Simulation summary

| compound | system | functional | remark | result |
|---|---|---|---|---|
| *CH₃CH(CH₃)OH → *CH₃C(CH₃)OH + *H on Ir(111) predosed with chlorine to 7.8 atoms nm⁻² | surface cell area 1.03 nm² | rev-vdW-DF2 | this method missed its lab check on clean surfaces' barriers; the layer rearranges into a higher form than its reference, and a lower one may exist; the barrier may be too high, as the path starts above the reactants' lowest state; the search may have missed a lower arrangement of the layer; the barrier may be too low, as DFT didn't follow the whole path | activation energy (Ea) relative to the adsorbed reactant state 0.69 eV |
| reaction Ru(cymene)(tmm)* → Ru(cyclo[C(CH(CH3)2)CHCHC(CH2)CHCH])(tmm)* + H* on Ru(0001) precovered with 3.8 NH per nm² | 1.59 nm² cell, cymene: p-cymene, tmm: trimethylenemethane | rev-vdW-DF2 | this method missed its lab check on clean surfaces' barriers | activation energy (Ea) relative to the adsorbed reactant state 0.26 eV; coverage-induced shift of the transition-state energy from its clean-surface value, both relative to the gas phase 0.75 eV |
| reaction Rh(cyclo[CH2CH2CHCHCH2CHCHCH])(EtCp)* → Rh(EtCp)* + cyclo[CH2CH2CHCHCH2CHCHCH]* on Rh(100) | - | r2SCAN+rVV10//rev-vdW-DF2 | the same calculation in rev-vdW-DF2 missed its lab check; a bond is so stretched that an adsorbate may be little more than its pieces; close to its periodic image, so may depend on the cell's size; the barrier may be far too high, as the path may not begin at the reactant's lowest pose; the path may not begin at the reactant's pose; DFT didn't follow the whole path; the saddle is mainly another motion than the bond's breaking | activation energy (Ea) relative to the adsorbed reactant state 0.50 eV |